| compound | symmetry | theory | remark | bulk over shear modulus | longitudinal sound speed [km/s] | transverse sound speed [km/s] | mean sound speed [km/s] | Debye temperature [K] | minimum lattice thermal conductivity [W/(m K)] |
|---|---|---|---|---|---|---|---|---|---|
| La₂Pt₂Bi | P4/mbm | r2SCAN+rVV10 | metallic, and in good metals electrons carry most of the heat | 3.29 | 3.33 | 1.55 | 1.74 | 177 | 0.42 |